Simulation summary

Calculations on substitutional In on the Si site in 4H-carborundum (P63mc) (4H polytype, hexagonal (h) Si site, charge -1) with PBEsol (partly with r2SCAN force constants) + T-matrix (remark: not checked against measurements; the defect's scattering is probably a little low; a weak resonance can come from the cell's size; from a small supercell, whose images affect the defect strongly) yield a resonant phonon-scattering frequency of 4.2 THz. With HSE06 on r2SCAN geometries, we obtain for GaN (P63mc) at a doping level of 2.7×10²¹ cm⁻³ (6.25% substitution of Ga by Be) (periodic array of neutral dopants, at the undoped r2SCAN lattice, no spin-orbit coupling) (remark: not checked against measurements; the Fermi level is uncertain) a Fermi level below the valence band edge of 0.276 eV and a Fermi level below the conduction band edge of 3.371 eV. With r2SCAN + transition-state theory with a kT/h prefactor, we obtain for a single oxygen vacancy near the interface between (100)-oriented orthorhombic Hf0.5Zr0.5O2 and the amorphous SiO2 beneath it (5.0 Å into the amorphous SiO2 from interface 1, total charge +1, reaction: Si-H-Si → Si-Si + H on a nearby anion) (remark: one path at one site in one model; not checked against measurements) a log10 of the zero-point-corrected forward rate per second (at 125 °C) of -5.7 and a log10 of the zero-point-corrected forward rate per second (at 400 °C) of 2.1. Calculations on an ordered monolayer of the thiol C7H8S (R-SH → RS* + H*, R = benzyl, H* on a surface anion) on bare Cu2O(111) (3.23 molecules per nm², 1 per cell) with rev-vdW-DF2 (remark: this kind of calculation missed its lab check; such changes were mostly too negative; a non-stoichiometric surface may be more stable; includes a rearrangement of the surface) yield a change in work function on coating (the step in the vacuum level, with no band bending) of -1.24 eV.